Computed values

[HSE06 on r²SCAN geometries] amorphous In-Ga-Zn-O (In:Ga:Zn = 5:1:6), O atom (bonded to 1 In and 3 Zn; 3.20 Å from the defect) at an O vacancy (charge 0; the missing O was bonded to 1 In and 2 Zn; nearest metals In at 1.3 Å, Zn at 1.7 Å, Zn at 2.7 Å, Zn at 2.8 Å and Zn at 3.2 Å) (remark: such values missed their lab check; a learned potential made the glass; includes a lasting rearrangement of the glass): quadrupole coupling C_Q of ¹⁷O = 2.38 MHz
[HSE06 on r²SCAN geometries] amorphous In2O3, O atom (bonded to 4 In; 3.77 Å from the defect) at interstitial H (charge -1; as H on metal; nearest metals In at 1.9 Å, In at 2.0 Å, In at 2.8 Å, In at 3.0 Å and In at 3.3 Å) (remark: such values missed their lab check; a learned potential made the glass; usually not the lowest form at this charge): quadrupole coupling C_Q of ¹⁷O = 2.10 MHz
[r2SCAN meta-GGA] amorphous In-Ga-Zn-O (In:Ga:Zn = 2:3:1), O atom (bonded to 3 In and 1 Zn; 3.81 Å from the defect) at an O vacancy holding one H (charge +1; as H on metal; the missing O was bonded to 3 In and 1 Ga; nearest metals In at 2.3 Å, In at 2.4 Å, Ga at 2.4 Å, In at 2.5 Å and Ga at 2.8 Å) (remark: not checked against measurements; a learned potential made the glass; without the cell's charged background, about 0.2 eV higher per unit of positive charge; with the core hole its sign may differ): initial-state O 1s binding-energy shift (relative to its element's mean in the defect-free film) = -0.02 eV, initial-state O 1s binding-energy shift (relative to the same atom without the defect) = -0.03 eV
[RPBE//r²SCAN+rVV10] CrF3(01-12) at its fivefold site, reaction Cr* + 3 F* + 2 Al(CH3)3(g) → Cr vacancy + CrF(CH3)2(g) + 2 AlF(CH3)2(g) at a top Cr atom (originally bonded to 5 F), 1.27 nm² cell (remark: r2SCAN+rVV10 missed its lab check on which materials etch; includes a rearrangement of the surface; its electronic state is in doubt): overall reaction energy per atom removed = 2.15 eV
[HSE06 on r²SCAN+rVV10 geometries] Hf0.5Zr0.5O2:Sr (Pca2₁, 3.12% cation-site substitution, 1.56% of O sites vacant for charge balance), (111) film at -1% biaxial strain, one quasi-random Zr16Hf15SrO63 cell, uniform polarization reversal with oxygen crossing the cation planes, through Pbcm: theoretical band gap (at the transition state) = 5.02 eV
[GGA-PBEsol] interstitial H atom at the Σ5 (310)[001] symmetric tilt boundary of fluorite-structured CoSi2, one solute atom per 0.89 nm² (remark: not checked against measurements; the fracture surfaces are metastable): Rice-Wang change in the work of separation per solute atom (negative if embrittling) (solute at its most stable site on either fracture surface) = -0.73 eV
[HSE06 on r²SCAN geometries] amorphous gallium-zinc oxide (1:1 Ga:Zn), Zn atom (bonded to 4 O; 3.33 Å from the defect) at interstitial H (charge -1; as a hydroxyl; nearest metals Zn at 2.3 Å, Zn at 2.4 Å, Ga at 2.6 Å, Zn at 2.9 Å and Ga at 2.9 Å) (remark: such values missed their lab check; a learned potential made the glass; metals trap two of the electrons; includes a lasting rearrangement of the glass): quadrupole coupling C_Q of ⁶⁷Zn = 37.4 MHz
[LAK on r²SCAN geometries] amorphous indium-zinc oxide (1:3 In:Zn), O atom (bonded to 1 In and 3 Zn; 3.15 Å from the defect) at interstitial H (charge +1; as a hydroxyl; nearest metals Zn at 2.4 Å, Zn at 2.5 Å, In at 2.6 Å, In at 2.7 Å and In at 2.7 Å) (remark: such values missed their lab check; a learned potential made the glass): quadrupole coupling C_Q of ¹⁷O = 2.55 MHz
[ωB97M-V/SMD//B3LYP-D4 with no outer waters] aqueous conversion of [Hf(C6H5O3)(OH)3(H2O)] (distorted octahedral, singlet, ligand bound by 1 carbonyl O and 1 phenolic O) to [Hf(C6H5O3)(OH)3] (trigonal bipyramidal, singlet, ligand bound by 1 carbonyl O and 1 phenolic O), balanced by liquid water; ligand, in any protonation state: maltolate (remark: not checked against measurements): standard Gibbs energy change at 25 °C = 17.1 kJ/mol
[r²SCAN molecular dynamics] p(2×2)-reconstructed clean Si(100) with buckled dimers, one impact of a neutral 50 eV Ne atom, incident along the normal, aimed at a point 0.1 Å from the highest Si atom, on a line that passes 0.10 Å from Si at the top and 1.82 Å from Si 1.4 Å below the top, slab at 0 K, at the moment of the greatest force on the projectile (remark: the pseudopotentials make the closest collision's repulsion too low; the slab is thin for this impact; one trajectory, not a mean): depth of the projectile (below the host's highest atom, negative above it) = -0.76 Å
[r²SCAN ΔSCF on r²SCAN+rVV10 geometries] hydroxylated monoclinic ZrO2 (-111) facet with 4.5 μ-OH groups per nm², O atom (bonded to N, and to Zr of the surface) of intact adsorbed N2O, coverage 0.75 per nm² (remark: not checked against measurements; less sure, as electrons probably drifted into a level that the hole pulls down): core-level O 1s binding-energy shift (relative to O bonded to N in gaseous N2O) = -1.28 eV, final-state (screening) part of the O 1s shift (relative to O bonded to N in gaseous N2O) = -1.75 eV
[HSE06-D3(BJ)//r²SCAN+rVV10] six-coordinate site of α-AlF3(01-12), reaction Al(acnac)2* + F* + Hacnac(g) → Al(acnac)3* + HF(g) (acnac = 4-iminopent-2-en-2-olate) at a top Al atom (originally bonded to 6 F), 1.92 nm² cell (remark: not checked against measurements; a state may be metastable; crowded by its periodic images): reaction energy of the ligand's uptake = 1.94 eV
[r²SCAN on HSE06 geometries] quartz-type GeO2, Al_Ge-Hf_Ge pair, charge 0, spin 1/2, about C1 symmetry (remark: HSE06, which gave the structure, may spread the hole too far): net spin on all the Al atoms = -0.01 electrons, net spin on all the Ge atoms = -0.01 electrons, net spin on all the Hf atoms = -0.01 electrons, net spin on all the O atoms = 1.03 electrons
[HSE06 on r²SCAN geometries] GaAs (F-43m), Sn on Ga's site at the Ga core of the 30° Shockley partial, Burgers vector 1/6⟨112⟩, line along ⟨110⟩, glide plane (111), core structure: glide set, with its core atoms paired along the line, one defect per 16.0 Å of line (remark: the same calculation in r2SCAN missed its lab check in Si; includes the potential of a charged line, which depends on the cell): binding energy to the dislocation (positive if they attract, charge +1) = 0.64 eV
[optB88-vdW//rev-vdW-DF2] H-transfer step from adsorbed CH2CH(CH2)O to the Pt(111) surface, CH2CH(CH2)O* → CH2CH(CH)O* + H* (remark: not checked against measurements): reaction energy (each species adsorbed separately) = 0.66 eV
[r2SCAN meta-GGA] amorphous In-Ga-Zn oxide (In:Ga:Zn = 3:1:2), Ga atom (bonded to 5 O; to 4 O without the defect; 3.25 Å from the defect) at an O vacancy with one H 4.0 Å away (charge -1; as H on metal; the missing O was bonded to 2 In and 2 Zn; the metals nearest to the vacant site are In at 1.3 Å, In at 1.7 Å, In at 2.8 Å, Zn at 3.8 Å and Ga at 3.8 Å) (remark: such values missed their lab check; a learned potential made the glass; metals trap two of the electrons, and in HSE06 such forms are almost never as stable as charge +1): quadrupole coupling C_Q of ⁷¹Ga = -15.5 MHz, field-gradient asymmetry η = 0.24